Simulation summary

orthorhombic ordered Sn0.25Si0.25Ge0.5 (Pmc2_1, orthorhombic) by MACE-MPA-0 (machine-learned potential) => lowest optical phonon at the zone centre (negative if imaginary) 56.26 cm⁻¹
monoclinic Cs5HBr3F (Cm, monoclinic) by WC (remark: doubtful: it includes the strain energy of another functional's geometry) => formation energy -1.67 eV per atom